Calculated properties

The (101) surface of NbAu4 (I4/mmm) (8.6 Å film) was studied in r2SCAN, where its ⟨dNN⟩ equals 2.791 Å, its slab thickness between the outermost nuclei equals 8.257 Å and its minimum distance between any two atoms equals 2.755 Å. Ba3W2O9 (R-3c) was studied in PBEsol, where its formation enthalpy equals -2.7 eV per atom. The (11-20) surface of Cu2AsCl (P3m1) (8.3 Å film) was studied in r2SCAN (remark: doubtful), where its DOS near EF (about ±0.2 eV) equals 0.465 states/eV per atom. Within optB88-vdW, the (100) surface of BaPdGe3 (I4mm) (6.8 Å film) (remark: doubtful: it includes the strain energy of another functional's geometry) is found to have a surface energy σ of 0.8 J/m2. Bi substituting for Cu in Cu₂SnTe₃ (#8) (1 in 10) was studied in LDA (remark: doubtful: it includes the strain energy of another functional's geometry), where its ΔE_sub equals 1.2 eV. WGe2 (I4/mmm) was studied in rVV10, where its DOS near EF (about ±0.4 eV) equals 0.271 states/eV per atom. Neutral interstitial Sn in GeO₁₆SiSn₁₂ (#156) (30-atom cell, from the pure elements) was studied in mBEEF (remark: doubtful: it includes the strain energy of another functional's geometry), where its E_f equals 2.6 eV. Cu₂Fe₄NiPt₅ (#139) was studied in r2SCAN, where its DOS near EF (about ±0.4 eV) equals 0.598 states/eV per atom, its spin polarization P close to the Fermi level equals -45.19 % and its highest spin magnetic moment among all atomic sites equals 3.151 μ_B. Within PBEsol, Fe₂P₂TaV (#31) is found to have a DOS near EF (about ±0.4 eV) of 0.658 states/eV per atom and an alloy formation enthalpy from the Pnma parent compounds VFeP and TaFeP of 7.207 meV atom⁻¹. Within HSE06, the (100) surface of Ba₂InMg₆ (#12) (5.3 Å film) (remark: doubtful: it includes the strain energy of another functional's geometry) is found to have a surface energy σ of 0.5 J/m2. Within r2SCAN+rVV10, P substituting for Te (6-fold site) in δ-Sb₂Te (1 in 12) (remark: doubtful: it includes the strain energy of another functional's geometry) is found to have a ΔE_sub of 0.7 eV. Ba₂O₆TaZr (#225) was studied in r2SCAN+D3(BJ)-ATM, where its DOS near EF (about ±0.4 eV) equals 0.193 states/eV per atom. CGeSiSn (#25) was studied in r2SCAN, where its volume per atom equals 18 Å3/atom. Within PBEsol+DMFT, the (111) surface of BNi₆Sn₂ (#225) (13.0 Å film) is found to have a largest paramagnetic-state d-shell local moment at long times of 0.080 μ_B, a highest instantaneous on-site magnetic moment of the d electrons of 1.010 μ_B and a mass enhancement factor of 1.362. The (100) surface of Ag₇Al (#139) (8.1 Å film) was studied in LDA (remark: doubtful: it includes the strain energy of another functional's geometry), where its surface energy σ equals 1.4 J/m2. ordered HgS₀.₁₂₅Te₀.₈₇₅ (#42) was studied in r2SCAN+rVV10, where its calculated energy of the lowest unoccupied state relative to the highest occupied state equals 0.000 eV.